crystal & functional & remark & bond dissociation energy (BDE) at 0 K [eV] \\
\hline
the gas-phase dissociation Si(iBu)F3 → SiF3 + iBu & r2SCAN-D4//ωB97X-D3(BJ) & not checked against measurements & 3.89 \\
gas-phase dissociation Nb(NtBu)Cl → Nb(NtBu) + Cl & PBE0-D3(BJ)//ωB97X-D3(BJ) & not checked against measurements & 4.64 \\
gas-phase dissociation InCl(OtBu) → In(OtBu) + Cl & B2GP-PLYP-D3(BJ)//ωB97X-D3(BJ) & not checked against measurements & 1.96 \\
the gas-phase dissociation CH2Cl → CH2 + Cl & PBE0-D3(BJ)//ωB97X-D3(BJ) & not checked against measurements & 4.12 \\